| compound | symmetry | theory | formation energy [eV per atom] | expt. |
|---|---|---|---|---|
| KAlSi3O8 | C2 | r2SCAN0 | -3.1 | KAlSi3O8 (orthoclase, C2/m): formation enthalpy = -3853 kJ/mol |
| CuTiO3 | P4/nmm | r2SCAN+rVV10 | -2.1 | - |
| BaB2C6 | P6/mmm | r²SCAN | -0.3 | - |
| Pd2PbSn3 | R3m | PBEsol | -0.3 | - |